Simulation summary

Crystal & Space group & Case & Theory & Result \\
\hline
TiMoS₂Se₂ & P3m1, No. 156 & under uniaxial strain of +1.5% in the [11-20] direction & LDA & strain energy 2.037 meV/atom; axial stress under uniaxial loading (tensile positive) 2.275 GPa \\
AlCl₃ (aluminium chloride) & C2/m, No. 12 & +0.75% (001) biaxial strain & MACE-MPA-0+D3(BJ) (machine-learned potential) & strain energy 0.734 meV/atom; average in-plane stress (σxx + σyy)/2 (tensile > 0) 0.681 GPa \\
Sn4S5Se3 & P3m1 & +2% biaxial strain in the (0001) plane & PET-OMat-S+D3(BJ) (machine-learned potential) & strain energy 7.610 meV/atom; average in-plane stress (σxx + σyy)/2 (tensile > 0) 2.506 GPa \\
In3GaSe2S2 & P3m1 & +1.5% biaxial strain in the (0001) plane & PET-MAD-S 1.6+D3(BJ) (machine-learned potential) & strain energy 3.515 meV/atom; average in-plane stress (σxx + σyy)/2 (tensile > 0) 1.379 GPa \\
GeSb₂Se₄ & - & ultrathin sheet, uniaxial strain εyy = +2%, y in-plane and ⊥ shortest lattice vector & LDA & strain energy 2.193 meV/atom; uniaxial stress (tension positive) 1.675 N/m \\
beta-lead(II) fluoride & - & applied [110]–[001] shear of +3% & PBE & strain energy 1.020 meV/atom; shear stress 0.603 GPa \\
Cd₂MnSeTe₂ & Imm2, No. 44 & -3% (001) biaxial strain & MACE-MPA-0 (machine-learned potential) & strain energy 7.556 meV/atom; average in-plane stress (σxx + σyy)/2 (tensile > 0) -1.222 GPa \\
LaLuO₃ (lanthanum lutetium oxide) & P3m1, No. 156 & +1.6% axial strain along [0001] at fixed cross-section & PBE & strain energy 1.392 meV/atom; axial stress under uniaxial loading (tensile positive) 2.152 GPa \\
SnSi6C7 & I-4m2 & +2% biaxial strain in the (001) plane & PET-OMat-S (machine-learned potential) & strain energy 10.20 meV/atom; average in-plane stress (σxx + σyy)/2 (tensile > 0) 7.082 GPa \\
ordered GaTe₀.₂₅Se₀.₅S₀.₂₅ & P3m1, No. 156 & -3% (0001) biaxial strain & PET-MAD-S 1.6+D3(BJ) (machine-learned potential) & strain energy 17.39 meV/atom; average in-plane stress (σxx + σyy)/2 (tensile > 0) -3.865 GPa \\
PtSSe & - & sheet, +1.6% biaxial strain in its plane & rVV10 & strain energy 5.631 meV/atom; average in-plane stress (tensile positive) 1.443 N/m \\
zinc-blende GaP & F-43m & -1% biaxial strain in the (110) plane & GFN1-xTB (tight binding) & strain energy 2.012 meV/atom; average in-plane stress (σxx + σyy)/2 (tensile > 0) -1.452 GPa \\
ordered K₀.₅Li₀.₅NbO₃ & R3m, No. 160 & +1.6% (0001) biaxial strain & r²SCAN & strain energy 3.301 meV/atom; average in-plane stress (σxx + σyy)/2 (tensile > 0) 2.111 GPa \\
Sr₂RuSnO₆ & C2/m, No. 12 & under uniaxial strain of +1% in the [001] direction & SevenNet-l3i5 (machine-learned potential) & strain energy 0.767 meV/atom; axial stress under uniaxial loading (tensile positive) 1.865 GPa \\
HfZrTiN3 & Imm2 & +1.5% biaxial strain in the (001) plane, other dimensions held & PET-MAD-S 1.6 (machine-learned potential) & strain energy 8.105 meV/atom; average in-plane stress (σxx + σyy)/2 (tensile > 0) 7.466 GPa \\
21R-silicon carbide & - & +1% axial strain along [0001] at fixed cross-section & MEAM (force field) & strain energy 1.583 meV/atom; axial stress under uniaxial loading (tensile positive) 4.863 GPa \\